Simulation summary

LaTi4Pd2 (Pmmn)
functional: r2SCAN
E_f: -0.4 eV per atom

monoclinic Sc2ZrO5 (P2_1/c, No. 14)
functional: r2SCAN
E_f: -3.8 eV per atom

orthorhombic Co2Sb2Se5 (Pmn2_1, No. 31)
functional: r²SCAN+rVV10
E_f: -0.3 eV per atom

monoclinic DyZr3N2 (P2_1/c, No. 14)
functional: r2SCAN
E_f: -1.3 eV per atom